Calculated properties

[OFR2] Sn2Pb5Te7 [Immm], Immm ordering, 29% unlike pairs (remark: doubtful: it includes the strain energy of another functional's geometry): total energy with respect to the Immm configuration with 48% unlike-atom pairs = -0.293 meV per atom